Simulation summary

orthorhombic barium strontium zirconium oxide (Ba2SrZr3O9) (Cmmm), at p = 20 GPa by PET-MAD-S 1.6 (machine-learned potential) -> average volume per atom 13 Å^3/atom
monoclinic Pb6S5Se (C2/m), at p = 8 GPa by PET-OMAD-S (machine-learned potential) -> average volume per atom 23 Å^3/atom